Computed values

low-density amorphous structure of InGaZnO₄ at 4.75 grams per cubic centimetre, O atom (bonded to 1 In, 1 Ga and 1 Zn; 3.61 Å from the defect) at interstitial H (charge -1; as a hydroxyl; nearest metals Ga at 2.4 Å, Zn at 2.5 Å, In at 2.5 Å, Zn at 3.0 Å and In at 3.0 Å) by r2SCAN (remark: such values missed their lab check; a learned potential made the glass; it may ionize in a larger cell; metals trap two of the electrons, and in HSE06 such forms are almost never as stable as charge +1) → C_Q (e²qQ/h) of ¹⁷O 4.92 MHz, asymmetry parameter of the nuclear quadrupole interaction 0.34